DFT results

compound, symmetry, system, method, remark, ionization potential (IP) [eV], measured
KMgBi, P4/nmm, "(100) slab, 9.7 Å thick", r²SCAN, -, 3.53, -
ordered InSe0.5S0.5, Cm, "2D sheet, 2L", LDA, doubtful, 5.86, -
InGaSeTe, -, sheet, SCAN, doubtful, 5.27, -
Hf2TiSe6, R-3, "sheet, 2 layers", r²SCAN, -, 5.56, -
PbSnO2, P4/nmm, "sheet, 2 layers", PBE+D3(BJ), -, 3.44, -
monoclinic zirconium oxide, P21/c, "(010) slab, 10.5 Å thick", RPBE, -, 3.26, -
ordered Sn0.5Ge0.5Se0.5Te0.5, Pm, "2D sheet, 2L", LDA, doubtful, 4.34, -
ordered In0.4Ga0.4Al0.2P, Cm, "(010) slab, 4.0 Å thick", r²SCAN, -, 5.82, -
beta-gallium(II) selenide, -, "2D sheet, 2L", r2SCAN+D3(BJ), -, 5.74, GaSe (phase not stated): ionisation energy 5.4 eV
CuPt-ordered Ga2PAs, R3m, "(11-20) surface, 3.9 Å film", PBE+D3(BJ), -, 5.37, -
ScSbSe2Te, R3m, "sheet, 1 layer", optB88-vdW, doubtful, 6.49, -
Mg2CdO3, P-3m1, "(10-10) surface, 5.4 Å film", GGA-PBEsol, -, 2.52, -
ordered Cs0.5Li0.5Br, P4/nmm, "(100) slab, 15.7 Å thick", GGA-PBE, -, 5.94, -
ordered In0.4Ga0.2Al0.4As, Cm, "(010) slab, 6.2 Å thick", PW91, -, 5.09, -
ordered ZnS0.8Se0.2, R3m, "(11-20) slab, 3.9 Å thick", GGA-PBE, -, 6.06, -
KCaCO3F, P-6m2, "(11-20) slab, 12.9 Å thick", r²SCAN, -, 6.02, -
rock-salt MgS, Fm-3m, "(001) surface, 7.8 Å film", GGA-PBE, -, 5.58, -
potassium aluminum tetrafluoride (KAlF4), -, "(100)-oriented slab, ~7 Å thick, indexed on the ordered crystal's axes, outermost F replaced by Br", HSEsol, -, 7.88, -
GeSiN2O, P21, "(100) slab, 4.8 Å thick", GGA-PBE, -, 6.87, -
Ge5Si, Imm2, "(100) surface, 6.0 Å film, hydrogen-capped", HSE, -, 5.06, -
zinc metastannate (ZnSnO3), C2/m, "(001) slab, 22.9 Å thick", r²SCAN, -, 8.02, -
Cd3SSeTe, P3m1, "(11-20) slab, 4.4 Å thick", HSE, -, 6.27, -
ilmenite-type LN, R-3, "(10-11) slab, 4.3 Å thick", vdW-DF2, -, 7.35, -
HfSn2S4Se2, -, "neutral Se-on-S antisite (site 3 of 4) in a sheet, 27-atom cell", HSE, doubtful, 6.88, -